First-principles data

Ag4As2O5 (space group Pnna, no. 52) | r²SCAN | E_form -0.68 eV atom⁻¹
CaBeSi2Sb4 (space group I-4, no. 82) | r²SCAN | E_form 0.01 eV atom⁻¹
lithium calcium nickel nitride Li3Ca2Ni3N3 (space group P2/m, no. 10) | r²SCAN | E_form -0.54 eV atom⁻¹
Ca10Si3O12(SO4)3F2 (space group P-6, no. 174) | r²SCAN | E_form -2.98 eV atom⁻¹
CdAsP (space group I212121, no. 24) | HSE | E_form -0.13 eV atom⁻¹
In4As3P (space group P-43m, no. 215) | r²SCAN+rVV10 | E_form -0.35 eV atom⁻¹
samarium rhodium germanide Sm2RhGe2 (space group C2/m, no. 12) | r²SCAN | E_form -1.00 eV atom⁻¹
sodium copper tantalum selenide NaCu2TaSe4 (space group Ama2, no. 40) | r²SCANh | E_form -0.80 eV atom⁻¹
CaAl2As2O7 (space group R32, no. 155) | r²SCAN | E_form -2.50 eV atom⁻¹
Gd3CuO6 (space group R-3) | r²SCAN+U | E_form -2.94 eV atom⁻¹
ZrSeS (space group P21/m, no. 11) | r²SCAN+rVV10 | E_form -1.68 eV atom⁻¹
yttrium zirconium nitride YZrN2 (space group R-3m, no. 166) | r²SCAN | E_form -1.97 eV atom⁻¹
potassium lanthanum telluride KLaTe2 (space group R-3m, no. 166) | r²SCAN | E_form -1.77 eV atom⁻¹
CdInPS (space group R3m, no. 160) | r²SCAN | E_form -0.58 eV atom⁻¹
Sc2SbO (space group Pmmn) | r²SCAN | E_form -2.17 eV atom⁻¹
intermetallic ScPdGa (space group Pnma, no. 62) | r²SCAN | E_form -0.89 eV atom⁻¹
intermetallic LiCaBi (space group Pnma, no. 62) | r²SCAN | E_form -0.97 eV atom⁻¹
sapphire (Al2O3) | r²SCAN+rVV10 | E_form -3.37 eV atom⁻¹; vs measured: formation enthalpy = -400.4 kcal/mol (α, 298.16 K)
scandium manganese gallium germanide Sc2Mn12GaGe11 (space group P-6m2, no. 187) | r²SCAN | E_form -0.28 eV atom⁻¹
Sc6Te2Se (space group P-62m, no. 189) | r²SCAN | E_form -1.00 eV atom⁻¹
nickel tantalum oxide Ni4Ta2O9 (space group Pbcn, no. 60) | r²SCAN | E_form -2.07 eV atom⁻¹
erbium niobium silicide ErNbSi (space group P4/nmm, no. 129) | r²SCAN | E_form -0.72 eV atom⁻¹
calcium scandium ruthenium oxide Ca2ScRuO6 (space group P21/c, no. 14) | r²SCAN | E_form -2.77 eV atom⁻¹
Mn4Sb3As (space group P-6m2, no. 187) | r²SCAN | E_form -0.26 eV atom⁻¹
Cu2V6O15 (space group P-1) | r²SCAN | E_form -2.29 eV atom⁻¹
Na2PdH4 (space group I4/mmm) | r²SCANh | E_form -0.34 eV atom⁻¹
tungsten manganese boride W2MnB2 (space group P4/mbm, no. 127) | r²SCAN | E_form -0.43 eV atom⁻¹
La2Si3O9 (space group P63/m) | r²SCAN+rVV10 | E_form -3.38 eV atom⁻¹
Ag2HgSnSe2S2 (space group Pc) | r²SCAN+rVV10 | E_form -0.28 eV atom⁻¹
ZrCuGa (space group P63/mmc) | r²SCAN | E_form -0.49 eV atom⁻¹
cubic Rb2KGaF6 | r²SCAN | E_form -3.07 eV atom⁻¹
LiPtZn3 (space group Cmcm) | r²SCAN | E_form -0.47 eV atom⁻¹